Simulation summary

compound	space group	system	theory	remark	result
baddeleyite-type hafnium(IV) oxide	-	Lu_Hf-In_Hf associate	HSE06	the host may rearrange around In_Hf–Lu_Hf(0)	metastable ε(0/1-) − Ev 1.68 eV; metastable Ec − ε(0/1-) 4.01 eV
h-boron nitride	No. 194	Be_B-B_N associate	HSE06	B_N–Be_B(+3) may not be converged	metastable ε(3+/2+) − Ev 1.41 eV; metastable Ec − ε(3+/2+) 4.14 eV
hafnium zirconate (HfZrO4)	No. 7	W_Hf-La_Zr associate, ordered alloy	r²SCAN	La_Zr–W_Hf(-7) may not be converged; some electrons of La_Zr–W_Hf(-7) may be the host's own; the host may rearrange around La_Zr–W_Hf(-7)	metastable ε(6-/7-) − Ev 4.73 eV
rhombohedral perovskite lanthanum aluminium oxide	-	H_i-N_O associate	r²SCAN	-	metastable ε(4+/3+) − Ev 0.14 eV; metastable ε(1+/0) − Ev 0.41 eV